{"compound": "amorphous In-Ga-Zn oxide (In:Ga:Zn = 2:1:3)", "system": "O atom (bonded to 2 In, 1 Ga and 1 Zn; 3.27 Å from the defect) at interstitial H (charge -1; as a hydroxyl; nearest metals In at 2.5 Å, In at 2.5 Å, Zn at 2.9 Å, In at 2.9 Å and Zn at 3.0 Å)", "method": "LAK on r2SCAN geometries", "remark": "such values missed their lab check; a learned potential made the glass; metals trap two of the electrons, and in HSE06 such forms are almost never as stable as charge +1; includes a lasting rearrangement of the glass", "¹⁷O C_Q [MHz]": -1.79}
{"compound": "a single Os adatom on Au(100)", "method": "transition-state theory on r2SCAN+rVV10", "remark": "this method missed its lab check on barriers; the adatom is metastable, as it's lower once it enters or rearranges the surface", "rate constant k_hop(25 °C) per path, easiest direction [s⁻¹]": 1.9e-12, "rate constant k_hop(100 °C) per path, easiest direction [s⁻¹]": 1.5e-07, "rate constant k_hop(250 °C) per path, easiest direction [s⁻¹]": 0.054, "rate constant k_hop(400 °C) per path, easiest direction [s⁻¹]": 66}